Computed values

When the reaction HfCp2Cl2 → Hf(C5H5)2Cl* + Cl* (HfCp2Cl2 = dichlorobis(cyclopentadienyl)hafnium) at a full inhibitor layer of aniline (bound by aniline → C6H6N* + ½ H2; 1.9 per nm²), less one molecule per cell, on Ru (0001), bare (surface cell area 1.57 nm², p = 10 Pa) is calculated with transition-state theory on optB88-vdW//r²SCAN+rVV10 (remark: not checked against measurements; an unconfirmed saddle; with estimated vibrations), the Arrhenius activation energy of the reaction from the adsorbed state (250 °C) is 0.11 eV, the log10 of the rate constant of the reaction from the adsorbed state in s⁻¹ (250 °C) is 12.1, the log10 of the reverse rate constant in s⁻¹ (250 °C) is 10.0 and the log10 of the reaction probability per collision (250 °C) is -3.2.
When the reaction [C4H9O3P]H* + MoF6 → [C4H9O3P]MoF5* + HF at a full inhibitor layer of butylphosphonic acid (bound by BuPO3H2 + OH* → PC4H10O3* + H2O; 3.4 per nm²), less one molecule per cell, on amorphous SiO2 with 4.1 OH per nm² (1.45 nm² cell, gas at 10 Pa) is calculated with transition-state theory on optB88-vdW//r²SCAN+rVV10 (remark: not checked against measurements; a higher saddle may lie on the way; from a constrained structure, not a true saddle; one patch of a glass that a learned potential made; the products lie above the transition state; the slab has a lower form; the top may be a constrained point on the way into the layer; with estimated vibrations), the Arrhenius activation energy of the reaction from the adsorbed state (400 °C) is 0.83 eV, the log10 of the rate constant of the reaction from the adsorbed state in s⁻¹ (400 °C) is 7.0 and the log10 of the reaction probability per collision (400 °C) is -3.2.
We ran transition-state theory on r²SCAN+rVV10 on the reaction [C11H19O2]* + RuO4 → [C11H19O2]O2RuO2* at a full inhibitor layer of 2,2,6,6-tetramethyl-3,5-heptanedione (enol) (bound by Hthd + NH2* → C11H19O2* + NH3; 1.7 per nm²) on amorphous Si3N4 with 4.3 NH2 and 4.3 NH per nm² (1.16 nm² cell, gas at 10 Pa) (remark: not checked against measurements; its edge-sharing tetrahedra may be unusually reactive; its electronic state is in doubt; one patch of a glass that a learned potential made; the slab has a lower form; with estimated vibrations) and found that its Arrhenius activation energy of the reaction from the adsorbed state (250 °C) is 0.97 eV, its log10 of the prefactor of the reaction from the adsorbed state in s⁻¹ (250 °C) is 11.1, its log10 of the rate constant of the reaction from the adsorbed state in s⁻¹ (250 °C) is 1.8 and its log10 of the forward rate per site in s⁻¹, ignoring the reverse reaction (250 °C) is -5.2.
When the reaction MoF6 → MoF5* + F* at a full inhibitor layer of bis(dimethylamino)dimethylsilane (bound by SiMe2(NMe2)2 → SiC4H12N* + C2H6N*; 1.1 per nm²) on clean (100) surface of TiN (surface cell area 1.78 nm², p = 10 Pa) is calculated with transition-state theory on optB88-vdW//r²SCAN+rVV10 (remark: not checked against measurements; from a constrained structure, not a true saddle; its electronic state is in doubt; with estimated vibrations), the Arrhenius activation energy of the reaction from the adsorbed state (400 °C) is 0.65 eV, the log10 of the rate constant of the reaction from the adsorbed state in s⁻¹ (400 °C) is 8.3, the log10 of the reverse rate constant in s⁻¹ (400 °C) is -2.8 and the log10 of the reaction probability per collision (400 °C) is 0.0.
We ran transition-state theory on r²SCAN+rVV10 on the reaction SiH(NMe2)3 → Si(NMe2)3* + H* (SiH(NMe2)3 = tris(dimethylamino)silane) at a full inhibitor layer of (dimethylamino)trimethylsilane (bound by SiMe3(NMe2) → SiC5H14N* + ½ H2; 2.0 per nm²) on bare W(110) (1.48 nm² cell, gas at 10 Pa) (remark: not checked against measurements; from a constrained structure, not a true saddle; with estimated vibrations) and found that its Arrhenius activation energy of the reaction from the adsorbed state (250 °C) is 1.55 eV, its log10 of the prefactor of the reaction from the adsorbed state in s⁻¹ (250 °C) is 10.3, its log10 of the rate constant of the reaction from the adsorbed state in s⁻¹ (250 °C) is -4.6 and its log10 of the reaction probability per collision (250 °C) is -18.1.
When the reaction SiMe3(NMe2) → SiC4H12N* + CH3* (SiMe3(NMe2) = (dimethylamino)trimethylsilane) on bare noncrystalline Al2O3 (surface cell area 1.11 nm², p = 10 Pa) is calculated with transition-state theory on HSE06-D3(BJ)//r²SCAN+rVV10 (remark: r2SCAN+rVV10 missed its lab check on sticking probabilities; one patch of a glass that a learned potential made; with estimated vibrations), the Arrhenius activation energy of the reaction from the adsorbed state (250 °C) is 0.90 eV, the log10 of the rate constant of the reaction from the adsorbed state in s⁻¹ (250 °C) is 3.4, the log10 of the reverse rate constant in s⁻¹ (250 °C) is -4.4 and the log10 of the reaction probability per collision (250 °C) is 0.0.
When the reaction Mo(CO)5* + H2 → Mo(CO)5(H2) (which leaves the surface) on Cu2O(100) with 5.6 bridging OH per nm² (a model of copper's native oxide), carrying the product of Mo(CO)6 → Mo(CO)5* + CO (surface cell area 1.43 nm², p = 10 Pa) is calculated with transition-state theory on optB88-vdW//r²SCAN+rVV10 (remark: not checked against measurements; an upper limit), the Arrhenius activation energy of the reaction from the adsorbed state (250 °C) is 0.76 eV, the log10 of the rate constant of the reaction from the adsorbed state in s⁻¹ (250 °C) is 3.6, the log10 of the reverse rate constant in s⁻¹ (250 °C) is 10.5 and the log10 of the reaction probability per collision (250 °C) is -8.4.
When the reaction O-H* + HfI4 → O-HfI3* + HI at a full inhibitor layer of butanethiol (bound by BuSH + OH* → C4H9S* + H2O; 3.3 per nm²), less one molecule per cell, on amorphous HfO2 surface with an OH density of 6.7 nm⁻² (surface cell area 1.19 nm², p = 10 Pa) is calculated with transition-state theory on HSE06-D3(BJ)//r²SCAN+rVV10 (remark: not checked against measurements; an unconfirmed saddle; one patch of a glass that a learned potential made; with estimated vibrations), the Arrhenius activation energy of the reaction from the adsorbed state (250 °C) is 0.87 eV, the log10 of the rate constant of the reaction from the adsorbed state in s⁻¹ (250 °C) is 4.7, the log10 of the reverse rate constant in s⁻¹ (250 °C) is 11.2 and the log10 of the reaction probability per collision (250 °C) is 0.0.
When the reaction Hf(NEtMe)4 → Hf(NEtMe)3* + NEtMe* (Hf(NEtMe)4 = tetrakis(ethylmethylamido)hafnium) on Cu (100), bare (surface cell area 1.01 nm², p = 10 Pa) is calculated with transition-state theory on optB88-vdW//r²SCAN+rVV10 (remark: r2SCAN+rVV10 missed its lab check on sticking probabilities; crowded by its periodic images), the Arrhenius activation energy of the reaction from the adsorbed state (250 °C) is 0.52 eV, the log10 of the rate constant of the reaction from the adsorbed state in s⁻¹ (250 °C) is 7.4, the log10 of the reverse rate constant in s⁻¹ (250 °C) is 3.6 and the log10 of the forward rate per site in s⁻¹, ignoring the reverse reaction (250 °C) is 4.0.
We ran transition-state theory on r²SCAN+rVV10 on the reaction [C4H9S]* + TaCl5 → Cl* + [C4H9S]TaCl4* at a full inhibitor layer of butanethiol (bound by BuSH → C4H9S* + ½ H2; 5.9 per nm²), less one molecule per cell, on Mo (110), bare (surface cell area 1.54 nm², p = 10 Pa) (remark: not checked against measurements; from a constrained structure, not a true saddle; the adsorbed precursor is ionized, so this holds only at about one per cell; the top may be a constrained point on the way into the layer; with estimated vibrations) and found that its Arrhenius activation energy of the reaction from the adsorbed state (400 °C) is 1.19 eV, its log10 of the prefactor of the reaction from the adsorbed state in s⁻¹ (400 °C) is 12.6 and its log10 of the rate constant of the reaction from the adsorbed state in s⁻¹ (400 °C) is 3.8.